YGa2Sb [P4/mmm] | PBEsol | ΔEf -0.6 eV atom⁻¹
Gd3O [P6322] | optPBE-vdW | ΔEf -1.5 eV atom⁻¹
Fe8Ge3SiZr2 [No. 38], spins ferromagnetic | PBEsol | ΔEf -0.4 eV atom⁻¹
BiGeI6Rb [No. 149] | HSE06 | ΔEf -0.8 eV atom⁻¹
C2H6Cl5TaTe [No. 36] | HSE06+D3(BJ) (remark: doubtful: it includes the strain energy of another functional's geometry) | ΔEf -0.7 eV atom⁻¹
AgInMgTe3 [No. 8] | r²SCAN | ΔEf -0.6 eV atom⁻¹
I2Sr2Te [No. 166] | LDA | ΔEf -2.1 eV atom⁻¹
AsLiNP [No. 24] | BEEF-vdW (remark: doubtful: it includes the strain energy of another functional's geometry) | ΔEf -0.3 eV atom⁻¹